Simulation summary

Calculations on a neutral germanium antisite on the carbon site (Ge_C) (site 1 of 4) in ordered Ge1.75Si0.25C in P3m1, trigonal (36-atom supercell) with DFT-PBEsol yield a density of electronic states g(E) within roughly 0.4 eV on either side of the Fermi level of 0.244 states/eV per atom.
With DFT-r2SCAN, we obtain for Al9Pd13 in P-3m1, trigonal a density of electronic states g(E) within roughly 0.4 eV on either side of the Fermi level of 0.295 states/eV per atom.
Calculations on NiPtFe2Mn2 in Amm2, orthorhombic with DFT-HSE06 yield a density of electronic states g(E) within roughly 0.4 eV on either side of the Fermi level of 0.326 states/eV per atom, an electron spin polarization in an energy window around E_F of -41.81 % and a maximum site-projected spin moment of 3.762 μB.
Calculations on a palladium-for-silver substitution (Pd_Ag) (site 3 of 4) in Al2ZnAg9 in P4/mmm, tetragonal (1-in-18 replacement) with DFT-r2SCAN yield a density of electronic states g(E) within roughly 0.4 eV on either side of the Fermi level of 0.297 states/eV per atom.
Calculations on Fe substituting for Si in Nb5Si3 in P63/mcm (1 in 12) with r²SCAN+rVV10 yield a density of electronic states g(E) within roughly 0.4 eV on either side of the Fermi level of 0.663 states/eV per atom.
With BEEF-vdW, we obtain for CaZr5N6 in C2/m a density of electronic states g(E) within roughly 0.4 eV on either side of the Fermi level of 0.278 states/eV per atom.
Calculations on P substituting for Bi in LaYBi2 in R-3m (1 in 14) with DFT-r2SCAN yield a density of electronic states g(E) within roughly 0.4 eV on either side of the Fermi level of 0.135 states/eV per atom.
With DFT-HSE06, we obtain for Zn substituting for Al in TiRhCuAl in F-43m (1 in 8) a density of electronic states g(E) within roughly 0.4 eV on either side of the Fermi level of 0.565 states/eV per atom.
Calculations on Zn3AuRhIrZr3 in P3, trigonal with N12 yield a density of electronic states g(E) within roughly 0.4 eV on either side of the Fermi level of 0.633 states/eV per atom.
Calculations on MgSr2Ba6 in Cm, monoclinic with AM05 yield a density of electronic states g(E) within roughly 0.4 eV on either side of the Fermi level of 1.117 states/eV per atom.
Calculations on Na substituting for Al (11-fold site) in Cu2Al3 in P-3m1 (1 in 27) with DFT-PBEsol yield a density of electronic states g(E) within roughly 0.4 eV on either side of the Fermi level of 0.263 states/eV per atom.
Calculations on Ga5InN5As in Cm, monoclinic with DFT (LDA) yield a density of electronic states g(E) within roughly 0.4 eV on either side of the Fermi level of 0.050 states/eV per atom.
Calculations on Sn substituting for Se (next to 1 Ti and 2 Zr) in ZrTiSe4 in P2/m (1 in 16) with MS-B86bl yield a density of electronic states g(E) within roughly 0.4 eV on either side of the Fermi level of 0.473 states/eV per atom.
With DFT-r2SCAN, we obtain for a molybdenum-for-manganese substitution (Mo_Mn) in AgAu4Mn in P4/mmm, tetragonal (1-in-4 replacement) (remark: not the ground state) a density of electronic states g(E) within roughly 0.4 eV on either side of the Fermi level of 0.356 states/eV per atom, an electron spin polarization in an energy window around E_F of 0.46 %, a total spin moment per cell of 16.49 μB and a maximum site-projected spin moment of 4.380 μB.
Calculations on a neutral As vacancy (next to 4 Ga) in InGa3N2As2 in Pm (32-atom cell) with DFT-HSE06 yield a density of electronic states g(E) within roughly 0.4 eV on either side of the Fermi level of 0.077 states/eV per atom.
Calculations on a neutral antimony-site vacancy (V_Sb) in InPd7Sb2 in I4/mmm, tetragonal (30-atom supercell) with r²SCAN+SOC yield a density of electronic states g(E) within roughly 0.4 eV on either side of the Fermi level of 0.389 states/eV per atom.